Computed values

DFT-r2SCAN gives orthorhombic Cl3 Na1 (Cmcm) an atomic volume of 26.0 Å³ per atom.